First-principles data

AlAs(001)–Lu interface; r2SCAN with HSE06 band edges (remark: this method failed a lab check: a barrier's change between two contacts on one III–V crystal; this method failed a lab check: a barrier's change between two nitrides or other such compounds on Si or Ge); n-type barrier height 0.33 eV; p-type barrier height 1.66 eV
Si(110)–Er3Si5 interface, with segregated In; r2SCAN with HSE06 band edges (remark: this method failed its lab check; 4f levels left out); n-type barrier height 0.60 eV; p-type barrier height 0.52 eV